Within r²SCAN+rVV10, Ge4Te3Se [R3m] is found to have a per-atom electron population of the occupied Ge(4s) states of 1.9, a normalized first moment of the occupied Ge 4s projected density of states about the VBM of -7.53 eV, a per-atom electron population of the occupied Ge(4p) states of 2.2, a per-atom electron population of the occupied Te(5s) states of 1.8, a normalized first moment of the occupied Te 5s projected density of states about the VBM of -11.60 eV and a per-atom electron population of the occupied Te(5p) states of 4.1. C15H13ClN2O [P21, no. 4] was studied in r²SCAN+rVV10, where its per-atom electron population of the occupied N(2p) states equals 3.8, its normalized first moment of the occupied N 2p projected density of states about the VBM equals -4.28 eV, its per-atom electron population of the occupied Cl(3p) states equals 5.1 and its normalized first moment of the occupied Cl 3p projected density of states about the VBM equals -3.13 eV. HgAg2GeSe4 [I-42m, no. 121] was studied in r²SCAN+rVV10, where its per-atom electron population of the occupied Ge(4p) states equals 2.2, its per-atom electron population of the occupied Se(4p) states equals 4.7 and its Se 4p-band center vs. EF (occupied states) equals -3.02 eV. ZrScLa2O [P4/mmm, no. 123] was studied in r2SCAN meta-GGA, where its per-atom electron population of the occupied La(5d) states equals 2.4, its La 5d-band center vs. EF (occupied states) equals -1.34 eV, its per-atom electron population of the occupied La(4f) states equals 0.2, its La 4f-band center vs. EF (occupied states) equals -1.36 eV, its per-atom electron population of the occupied Sc(3d) states equals 1.5 and its Sc 3d-band center vs. EF (occupied states) equals -1.96 eV. Ag4SnSe4 [Cmcm] was studied in r²SCAN+rVV10, where its per-atom electron population of the occupied Ag(4d) states equals 9.8, its Ag 4d-band center vs. EF (occupied states) equals -3.79 eV, its per-atom electron population of the occupied Sn(5s) states equals 1.3, its Sn 5s-band center vs. EF (occupied states) equals -8.46 eV, its per-atom electron population of the occupied Sn(5p) states equals 2.0 and its per-atom electron population of the occupied Se(4p) states equals 4.7. Within r²SCAN+U, Mn8O10Cl3 [P1, no. 1] is found to have a per-atom electron population of the occupied Mn(3d) states of 4.9, a normalized first moment of the occupied Mn 3d projected density of states about the VBM of -3.70 eV, a per-atom electron population of the occupied O(2p) states of 5.1, a normalized first moment of the occupied O 2p projected density of states about the VBM of -3.59 eV, a per-atom electron population of the occupied Cl(3p) states of 5.6 and a normalized first moment of the occupied Cl 3p projected density of states about the VBM of -3.20 eV. Rb3K3PuI8 [R-3m] was studied in r²SCAN+U, where its per-atom electron population of the occupied Rb(4p) states equals 6.0, its normalized first moment of the occupied Rb 4p projected density of states about the VBM equals -13.03 eV, its per-atom electron population of the occupied K(3p) states equals 6.0, its normalized first moment of the occupied K 3p projected density of states about the VBM equals -15.88 eV, its per-atom electron population of the occupied Pu(6d) states equals 1.4 and its per-atom electron population of the occupied Pu(5f) states equals 6.0. Zr6AgC4 [Cmcm] was studied in r2SCAN meta-GGA, where its per-atom electron population of the occupied Zr(4d) states equals 2.9, its per-atom electron population of the occupied Ag(4d) states equals 9.6, its Ag 4d-band center vs. EF (occupied states) equals -5.66 eV, its per-atom electron population of the occupied C(2p) states equals 3.3 and its C 2p-band center vs. EF (occupied states) equals -2.81 eV. ZnNbZr6 [Fmmm, no. 69] was studied in r2SCAN meta-GGA, where its per-atom electron population of the occupied Zr(4d) states equals 3.2, its Zr 4d-band center vs. EF (occupied states) equals -1.43 eV, its per-atom electron population of the occupied Nb(4d) states equals 4.4, its Nb 4d-band center vs. EF (occupied states) equals -1.50 eV, its per-atom electron population of the occupied Zn(3d) states equals 9.9 and its Zn 3d-band center vs. EF (occupied states) equals -6.91 eV. Rh4YSi2 [Pnma, no. 62] was studied in r2SCAN meta-GGA, where its per-atom electron population of the occupied Y(4d) states equals 2.0, its Y 4d-band center vs. EF (occupied states) equals -3.17 eV, its per-atom electron population of the occupied Rh(4d) states equals 8.4, its Rh 4d-band center vs. EF (occupied states) equals -2.81 eV, its per-atom electron population of the occupied Si(3p) states equals 2.7 and its Si 3p-band center vs. EF (occupied states) equals -4.31 eV. Dy3CuGeSe7 [P63] was studied in r2SCAN meta-GGA, where its per-atom electron population of the occupied Se(4p) states equals 4.6 and its normalized first moment of the occupied Se 4p projected density of states about the VBM equals -2.63 eV. Within r2SCAN meta-GGA, SnNiDy [P-62m, no. 189] is found to have a per-atom electron population of the occupied Dy(5d) states of 2.3, a Dy 5d-band center vs. EF (occupied states) of -2.40 eV, a per-atom electron population of the occupied Ni(3d) states of 8.9, a Ni 3d-band center vs. EF (occupied states) of -1.85 eV, a per-atom electron population of the occupied Sn(5s) states of 1.3 and a Sn 5s-band center vs. EF (occupied states) of -7.92 eV. BeLuLa3S7 [P63, no. 173] was studied in r2SCAN meta-GGA, where its per-atom electron population of the occupied La(5d) states equals 1.7, its per-atom electron population of the occupied La(4f) states equals 0.2, its normalized first moment of the occupied La 4f projected density of states about the VBM equals -1.30 eV, its per-atom electron population of the occupied Lu(5d) states equals 2.1, its per-atom electron population of the occupied Lu(4f) states equals 14 and its normalized first moment of the occupied Lu 4f projected density of states about the VBM equals -3.94 eV. Within r²SCAN+rVV10, La8As3Se4S [R-3m] is found to have a per-atom electron population of the occupied La(5d) states of 2.0, a per-atom electron population of the occupied La(4f) states of 0.2, a La 4f-band center vs. EF (occupied states) of -2.37 eV, a per-atom electron population of the occupied As(4s) states of 1.4, an As 4s-band center vs. EF (occupied states) of -10.64 eV and a per-atom electron population of the occupied As(4p) states of 3.7. La3CaS4 [Cmmm, no. 65] was studied in r2SCAN meta-GGA, where its per-atom electron population of the occupied La(5d) states equals 2.1, its per-atom electron population of the occupied La(4f) states equals 0.2, its La 4f-band center vs. EF (occupied states) equals -2.73 eV, its per-atom electron population of the occupied S(3p) states equals 4.7 and its S 3p-band center vs. EF (occupied states) equals -4.60 eV. KSnCO7P [P21, no. 4] was studied in r2SCAN meta-GGA, where its per-atom electron population of the occupied K(3p) states equals 6.0, its normalized first moment of the occupied K 3p projected density of states about the VBM equals -11.11 eV, its per-atom electron population of the occupied Sn(5s) states equals 0.6, its normalized first moment of the occupied Sn 5s projected density of states about the VBM equals -8.00 eV, its per-atom electron population of the occupied Sn(5p) states equals 0.9 and its normalized first moment of the occupied Sn 5p projected density of states about the VBM equals -5.70 eV. Ga4Pt3La [P4/mmm, no. 123] was studied in r2SCAN meta-GGA, where its per-atom electron population of the occupied Ga(4s) states equals 1.1, its Ga 4s-band center vs. EF (occupied states) equals -6.87 eV, its per-atom electron population of the occupied Ga(4p) states equals 2.0 and its Ga 4p-band center vs. EF (occupied states) equals -3.84 eV. InGe6Te8 [R-3, no. 148] was studied in r²SCAN+rVV10, where its per-atom electron population of the occupied In(5s) states equals 1.1, its In 5s-band center vs. EF (occupied states) equals -5.69 eV, its per-atom electron population of the occupied In(5p) states equals 1.8, its per-atom electron population of the occupied Ge(4s) states equals 1.7, its Ge 4s-band center vs. EF (occupied states) equals -7.48 eV and its per-atom electron population of the occupied Ge(4p) states equals 2.3. Within r²SCAN+rVV10, VTl2KO4 [Pmn21, no. 31] is found to have a per-atom electron population of the occupied K(3p) states of 5.9, a normalized first moment of the occupied K 3p projected density of states about the VBM of -12.42 eV, a per-atom electron population of the occupied Tl(6s) states of 1.7, a normalized first moment of the occupied Tl 6s projected density of states about the VBM of -3.74 eV, a per-atom electron population of the occupied Tl(6p) states of 0.7 and a normalized first moment of the occupied Tl 6p projected density of states about the VBM of -2.92 eV. Ag5LiBr2Cl4 [Amm2, no. 38] was studied in r²SCAN+rVV10, where its per-atom electron population of the occupied Ag(4d) states equals 9.9, its normalized first moment of the occupied Ag 4d projected density of states about the VBM equals -2.42 eV, its per-atom electron population of the occupied Br(4p) states equals 5.5, its normalized first moment of the occupied Br 4p projected density of states about the VBM equals -2.78 eV, its per-atom electron population of the occupied Cl(3p) states equals 5.6 and its normalized first moment of the occupied Cl 3p projected density of states about the VBM equals -3.29 eV. Sr3N [P63/mcm, no. 193] was studied in r²SCAN+rVV10, where its per-atom electron population of the occupied N(2p) states equals 4.9 and its N 2p-band center vs. EF (occupied states) equals -2.19 eV. ULiBrF4 [C2/m, no. 12] was studied in r²SCAN+U, where its per-atom electron population of the occupied F(2p) states equals 5.5 and its normalized first moment of the occupied F 2p projected density of states about the VBM equals -4.68 eV. Within r2SCAN meta-GGA, Zr4MnGa3 [Pmm2] is found to have a per-atom electron population of the occupied Zr(4d) states of 3.0, a Zr 4d-band center vs. EF (occupied states) of -1.53 eV, a per-atom electron population of the occupied Mn(3d) states of 5.6, a Mn 3d-band center vs. EF (occupied states) of -2.74 eV, a per-atom electron population of the occupied Ga(4s) states of 1.1 and a Ga 4s-band center vs. EF (occupied states) of -6.64 eV. Within r²SCAN+rVV10, C16H12BrN3S [P-1, no. 2] is found to have a per-atom electron population of the occupied C(2p) states of 2.7, a normalized first moment of the occupied C 2p projected density of states about the VBM of -5.79 eV, a per-atom electron population of the occupied H(1s) states of 0.7, a normalized first moment of the occupied H 1s projected density of states about the VBM of -6.51 eV, a per-atom electron population of the occupied N(2p) states of 3.3 and a normalized first moment of the occupied N 2p projected density of states about the VBM of -5.13 eV.